Crystal	Space group	System	Method	Remark	Result
Pt7In3 intermetallic	P-1, #2	-	r2SCAN	-	density of states within about 0.4 eV of the Fermi energy 0.502 states/eV per atom
AuZn4Ga intermetallic	P4/mmm, #123	-	r2SCAN	-	density of states within about 0.2 eV of the Fermi energy 0.219 states/eV per atom
Li4Al3GaSe8 (lithium aluminum gallium selenide)	I-4m2, #119	-	HSE12	doubtful: it includes the strain energy of another functional's geometry	E_mix (ref. LiGaSe2 and LiAlSe2, both P-4m2) 0.124 meV atom⁻¹
Nb6AsPS12	Pm, #6	-	HSE06	doubtful: it includes the strain energy of another functional's geometry	formation energy from the elements -0.80 eV/atom
Hf6MnAs2 (hafnium manganese arsenide)	P-62m, #189	-	PBEsol	-	net spin moment 0.13 μB/atom
NbW6Mo intermetallic	P4/mmm, #123	neutral V_Mo defect, 32-atom supercell	EV93	-	density of states within about 0.4 eV of the Fermi energy 0.506 states/eV per atom
CuF3 (copper fluoride)	P6_322, #182	neutral V_Cu defect, 24-atom supercell	MVS	doubtful: the cells may be in different spin or electronic states, so their differences needn't come from the stated change	total spin magnetic moment of the cell 0.433 μ_B
CaAuZn3	Cmcm	(110) surface, 15.3 Å film	HSE06	doubtful: it includes the strain energy of another functional's geometry	specific surface energy 0.74 J/m2